With MACE-MPA-0 (machine-learned potential), we obtain for Zr2UO6 (C2/m, #12) a bulk modulus K of 123 GPa.

Calculations on Ba3W2O9 (R-3m) with HSE06 yield a bulk modulus K of 105 GPa.